First-principles data

Ge, Er at a substitutional site, relaxed off-site Er configuration, +1 charge state | r²SCAN (remark: rough, as its electronic state depends on the k-points; its structure depends on the supercell's size) | distance from Er to Ge (the 2 nearest Ge among the neighbors of Er and of its starting site) 2.69 Å | distance from Er to Ge (the 3rd to 4th nearest Ge among the neighbors of Er and of its starting site) 2.83 Å